Simulation summary

- cubic Ru₂VGe [#225]: r2SCAN lattice parameter a 5.994 angstrom
- FeB-type hafnium monosilicide: SCAN formation energy per atom -0.8 eV atom⁻¹; vs lab value: formation enthalpy = -0.737 eV/atom (298 K)
- Cs2AgF4 [Cmce]: PBEsol lattice parameter a 14.210 angstrom, lattice parameter b 6.391 angstrom, unit cell dimension c 6.389 angstrom
- K2FeGe3Se8 [P21]: PBE0 lattice parameter a 7.537 angstrom, lattice parameter b 13.017 angstrom, unit cell dimension c 17.818 angstrom, unit cell parameter beta 97.70 degrees